CsRbPtTe2 (space group #44) by r2SCAN+rVV10 => electron effective mass 0.58 electron masses
La5FeRe3O16 (space group #2) by r2SCAN+U => energy above hull 16 meV/atom, density 7.99 g/cm³, formation energy with spin-orbit coupling -2.885 eV/atom
xenon(IV) fluoride (space group #14) by r2SCAN+rVV10 => nearest neighbours (Xe–F) 1.96 Å
Mg6Sn2N (space group #225) by DFT (r2SCAN) => absorption of a small sphere in water (400 to 700 nm) 9.8 μm²/μm³, absorption of a small sphere in water (700 to 1350 nm) 3.7 μm²/μm³
platinic oxide (space group #166) by r2SCAN+rVV10 => volume 11.6 Å³ per atom
BaCaLaBiO6 (space group #134) by DFT (r2SCAN) => r2SCAN gap without the coupling 2.85 eV
GdEr4Al15 (space group #166) by DFT (r2SCAN) => mean Bader basin volume (Gd) 18.3 Å³, mean Bader basin volume (Er) 16.4 Å³, mean Bader basin volume (Al) 19.5 Å³
Zr2OsPdSb2 (space group #122) by DFT (r2SCAN) => distance to the next valence band 0.00 eV
K3Eu(PO4)2 (space group #11) by DFT (r2SCAN) => bulk modulus 57 GPa
lanthanum tribromide (space group #63) by r2SCAN+rVV10 shifted to the HSE06 gap => refractive index at long wavelengths 2.06, electronic permittivity 4.23, refractive index at 589 nm 2.12, birefringence at long wavelengths 0.095, birefringence at 589 nm 0.105, Abbe number 23; vs observed: LaBr3 (P63/m): refractive index 2.05 (Ce-doped)
Ba12Cl5F19 (space group #189) by DFT (r2SCAN) => mean Bader charge (Ba) 1.69 e, mean Bader charge (Cl) -0.82 e, mean Bader charge (F) -0.85 e
TiF (space group R-3m) by r2SCAN+U+rVV10 => formation energy -2.25 eV per atom
Mn2Ni3Zn (space group #123) by DFT (r2SCAN) => states at the Fermi level per eV per atom of its element (Mn 3d) 0.14, states at the Fermi level per eV per atom of its element (Ni 3d) 0.36, states at the Fermi level per eV per atom of its element (Zn 3d) 0.007
β-NaFeO2-type lithium gallium diselenide by DFT (r2SCAN) => electron effective mass 0.32 electron masses
Zr2Ni3AuAl2 (space group P3m1) by DFT (r2SCAN) => plasma frequency 3.33 eV, rms Fermi velocity 4.86 ×10⁵ m/s, resistivity times mean free path 22.3 ×10⁻¹⁶ Ω m², lowest plasma frequency 1.65 eV, highest plasma frequency 3.91 eV, resistivity times mean free path along best axis 16.4 ×10⁻¹⁶ Ω m²
Ce4MoO10 (space group #166) by r2SCAN+U => formation energy -3.38 eV per atom